We ran RPBE on a (013) slab of orthorhombic MgPdPt (space group Pnma, no. 62) and found that its adsorption energy of C by RPBE is 2.00 eV.

When a (110) slab of monoclinic Ni3RhSb8 (space group P2/m, no. 10) is calculated with RPBE, the adsorption energy of C by RPBE is 4.22 eV, the adsorption energy of CH3 by RPBE is 0.76 eV and the adsorption energy of C less that of CH3 by RPBE is 3.47 eV.

When a (001) slab of monoclinic Ta3Ir2Pd7 (space group C2/m, no. 12) is calculated with RPBE, the adsorption energy of C by RPBE is 3.30 eV, the adsorption energy of O by RPBE is -0.76 eV and the adsorption energy of C less that of O by RPBE is 4.06 eV.

We ran RPBE on a (001) slab of tetragonal LaRh2Ge2 (space group I4/mmm, no. 139) and found that its adsorption energy of C by RPBE is 3.46 eV.

When a (100) slab of tetragonal NdNi2Sb2 (space group P4/nmm, no. 129) is calculated with RPBE, the adsorption energy of C by RPBE is 2.79 eV.

When the (111) surface of PdPtZn2 (space group P4/mmm) is calculated with RPBE, the adsorption energy of C by RPBE is 4.00 eV, the adsorption energy of CH3 by RPBE is 0.97 eV and the adsorption energy of C less that of CH3 by RPBE is 3.03 eV.

We ran RPBE on a (100) slab of orthorhombic EuNi2Ga3 (space group Cmcm, no. 63) and found that its adsorption energy of C by RPBE is 2.52 eV, its adsorption energy of O by RPBE is -1.28 eV and its adsorption energy of C less that of O by RPBE is 3.81 eV.

When a (0001) slab of hexagonal Ni2SnTe2 (space group P63/mmc, no. 194) is calculated with RPBE, the adsorption energy of C by RPBE is 4.70 eV, the adsorption energy of CH3 by RPBE is 1.23 eV and the adsorption energy of C less that of CH3 by RPBE is 3.46 eV.

When a (001) slab of tetragonal RhPbP (space group P4/nmm, no. 129) is calculated with RPBE, the adsorption energy of C by RPBE is 3.86 eV, the adsorption energy of CH3 by RPBE is 1.54 eV and the adsorption energy of C less that of CH3 by RPBE is 2.33 eV.

We ran RPBE on a (10-13) slab of hexagonal WNi2P3 (space group P-6m2, no. 187) and found that its adsorption energy of C by RPBE is 1.88 eV, its adsorption energy of O by RPBE is -0.65 eV and its adsorption energy of C less that of O by RPBE is 2.54 eV.

We ran RPBE on a (112) slab of tetragonal YNi2P2 (space group P4/nmm, no. 129) and found that its adsorption energy of C by RPBE is 3.10 eV.

We ran RPBE on a (001) slab of tetragonal CeCo2Ge2 (space group I4/mmm, no. 139) and found that its adsorption energy of C by RPBE is 2.88 eV, its adsorption energy of CH3 by RPBE is 0.71 eV and its adsorption energy of C less that of CH3 by RPBE is 2.17 eV.

When the (0001) surface of Ni2SbTe2 (space group P63/mmc) is calculated with RPBE, the adsorption energy of C by RPBE is 4.83 eV, the adsorption energy of CH3 by RPBE is 1.54 eV and the adsorption energy of C less that of CH3 by RPBE is 3.29 eV.

When the (10-10) surface of ThIr2Al3 (space group P6/mmm) is calculated with RPBE, the adsorption energy of C by RPBE is 1.87 eV.

When the (001) surface of Zr2Co2PbBi (space group P-4m2) is calculated with RPBE, the adsorption energy of C by RPBE is 2.94 eV, the adsorption energy of CH3 by RPBE is 0.39 eV and the adsorption energy of C less that of CH3 by RPBE is 2.54 eV.

When the (0001) surface of EuCu5 (space group P6/mmm) is calculated with RPBE, the adsorption energy of C by RPBE is 3.20 eV.